DFT results

Within r²SCAN and HSE06, orthorhombic BaCu(SeO3)2 (Pmn21) is found to have a largest shear thickness coupling k2 of 2.8 %, a largest clamped film e31f of 0.31 C/m² and a largest harvesting figure of 1.2 GPa.

Within r²SCAN+U and HSE06, trigonal LiYMo3O8 (P3m1) is found to have a largest shear thickness coupling k2 of 0.8 %, a largest clamped film e31f of 0.41 C/m² and a largest harvesting figure of 1.0 GPa.

Ga2GeSe (I-42d) was studied in DFT (r2SCAN), where its largest shear thickness coupling k2 equals 3.2 %, its largest clamped film e31f equals 0.45 C/m² and its largest harvesting figure equals 1.5 GPa.

Within DFT (r2SCAN), Ca11Al14O32 (C2) is found to have a largest shear thickness coupling k2 of 1.4 %, a largest clamped film e31f of 0.24 C/m² and a largest harvesting figure of 1.1 GPa.

Within r²SCAN+rVV10 and r²SCAN, BaAg2GeSe2S2 (C2) is found to have a largest shear thickness coupling k2 of 2.6 %, a largest clamped film e31f of 0.27 C/m² and a largest harvesting figure of 0.58 GPa.

rhombohedral In2CrVO6 (R3) was studied in r²SCAN+U and HSE06, where its largest shear thickness coupling k2 equals 13.8 %, its largest clamped film e31f equals 1.66 C/m² and its largest harvesting figure equals 21.6 GPa.

orthorhombic SrTeSe2 (Pmn21) was studied in r²SCAN+rVV10 and r²SCAN, where its largest shear thickness coupling k2 equals 5.9 %, its largest clamped film e31f equals 1.15 C/m² and its largest harvesting figure equals 6.1 GPa.

Within r²SCAN and HSE06, hexagonal La3AlVS7 (P63) is found to have a largest shear thickness coupling k2 of 16.2 %, a largest clamped film e31f of 1.13 C/m² and a largest harvesting figure of 7.2 GPa.

Within r²SCAN and HSE06, SrIrTeO6 (P312) is found to have a largest shear thickness coupling k2 of 0.3 %, a largest clamped film e31f of 0.18 C/m² and a largest harvesting figure of 0.32 GPa.

Within DFT (r2SCAN), rhombohedral MgZn2WO6 (R3) is found to have a largest shear thickness coupling k2 of 5.3 %, a largest clamped film e31f of 1.04 C/m² and a largest harvesting figure of 3.7 GPa.

NaSi2O4(OH)·H2O (Fdd2) was studied in DFT (r2SCAN), where its largest shear thickness coupling k2 equals 0.5 %, its largest clamped film e31f equals 0.12 C/m² and its largest harvesting figure equals 0.34 GPa.

Within DFT (r2SCAN), orthorhombic La2CuSbS5 (Ima2) is found to have a largest shear thickness coupling k2 of 6.2 %, a largest clamped film e31f of 0.74 C/m² and a largest harvesting figure of 2.0 GPa.

tetragonal SrCuPS4 (I-4) was studied in r²SCAN+rVV10 and r²SCAN, where its largest shear thickness coupling k2 equals 16.6 %, its largest clamped film e31f equals 0.88 C/m² and its largest harvesting figure equals 8.8 GPa.

Within DFT (r2SCAN), rhombohedral HfZrRh2Sb2 (R3m) is found to have a largest shear thickness coupling k2 of 0.6 %, a largest clamped film e31f of 0.31 C/m² and a largest harvesting figure of 0.52 GPa.

Within r²SCAN+U and HSE06, PbNi(SeO3)2 (Cmc21) is found to have a largest shear thickness coupling k2 of 37.9 %, a largest clamped film e31f of 1.89 C/m² and a largest harvesting figure of 17.5 GPa.

Within DFT (r2SCAN), MgInAlF6 (P312) is found to have a largest shear thickness coupling k2 of 3.1 %, a largest clamped film e31f of 0.35 C/m² and a largest harvesting figure of 1.6 GPa.